Calculated properties

Crystal; Space group; System; Functional; Remark; Result
w-aluminium nitride; -; defect pair of Y on the Al site and Zn on the Al site, charge 0, spin 1/2, about Cs symmetry, nucleus: Al with 4 N at 1.85 to 1.91 Å, 3.38 Å from the atom with the most spin, mean of 2 alike; DD-PBE0 on HSE06 geometries; the sign means little, as η is near 1; e²qQ/h of ²⁷Al 3.34 MHz
α-aluminium oxide; #167; defect pair of Ge on the Al site and N on the O site, charge +1, spin 1/2, about C1 symmetry, nucleus: Al with 5 O at 1.82 to 1.98 Å and 1 N at 2.05 Å, 2.05 Å from the atom with the most spin; HSE06; the sign means little, as η is near 1; "e²qQ/h of ²⁷Al -3.74 MHz; EFG asymmetry parameter η 0.94"